First-principles data

Q: What does r2SCAN meta-GGA give for the W$_2$VSi$_6$ (0 0 1) surface (No. 71) (film thickness 19.0 Å)?
A: The DOS within ~0.2 eV of E$_F$ is 0.416 states/eV per atom.